the gas-phase dissociation CHF2CN → CHFCN + F, parent molecule: difluoroacetonitrile; r2SCAN-D4//ωB97X-D3(BJ) (remark: not checked against measurements); D_0: 4.30 eV
gas-phase dissociation MoO2(NEt2) → MoO2 + NEt2; r2SCAN-D4//ωB97X-D3(BJ) (remark: not checked against measurements); D_0: 3.77 eV
the gas-phase dissociation AlMe(NMe2)2 → AlMe(NMe2) + NMe2; ωB97M-V//ωB97X-D3(BJ) (remark: not checked against measurements); D_0: 4.01 eV
gas-phase dissociation HtBu-amd → CH3C(NH)NC(CH3)3 + tBu, parent molecule: N,N'-di-tert-butylacetamidine; B2GP-PLYP-D3(BJ)//ωB97X-D3(BJ) (remark: not checked against measurements); D_0: 3.33 eV
the gas-phase dissociation POCl2 → POCl + Cl; ωB97M-V//ωB97X-D3(BJ) (remark: not checked against measurements); D_0: 1.56 eV
the gas-phase dissociation ZnMe(NHMe) → Zn(NHMe) + CH3; PBE0-D3(BJ)//ωB97X-D3(BJ) (remark: not checked against measurements); D_0: 3.14 eV
gas-phase dissociation SbH2Et → SbH2 + C2H5; r2SCAN-D4//ωB97X-D3(BJ) (remark: not checked against measurements); D_0: 2.02 eV
gas-phase dissociation MoO2(acac)2 → MoO2(acac) + acac, acac: acetylacetonato; B2GP-PLYP-D3(BJ)//ωB97X-D3(BJ) (remark: not checked against measurements); D_0: 3.56 eV
Zn(OAc) + Cl channel of gas-phase ZnCl(OAc) dissociation; B2GP-PLYP-D3(BJ)//ωB97X-D3(BJ) (remark: not checked against measurements); D_0: 4.37 eV
CFI + F channel of gas-phase CF₂I dissociation; CCSD(T)//ωB97X-D3(BJ) (remark: not checked against measurements); D_0: 4.05 eV
the gas-phase dissociation GaEt2Cl → GaEtCl + C2H5; PBE0-D3(BJ)//ωB97X-D3(BJ) (remark: not checked against measurements); D_0: 2.81 eV
gas-phase dissociation WF5(OSiMe3) → WF5 + OSiMe3; ωB97M-V//ωB97X-D3(BJ) (remark: not checked against measurements); D_0: 4.55 eV